Computed values

crystal, case, theory, remark, average polar displacement of Mg along a [angstrom], mean polar off-centring of magnesium along the b axis [angstrom], average c-axis polar displacement of magnesium atoms [angstrom], ionic dipole moment per unit volume from formal charges [μC cm⁻²]
rock-salt MgO with 1 Li for Mg and 1 F for O in 16 formula units, "lowest arrangement found, stress-free, space group I4mm, pseudocubic axes a ≤ b ≤ c", PBEsol, not checked against measurements; includes local shifts around the defects, 0.007, 0.000, 0.000, 0.6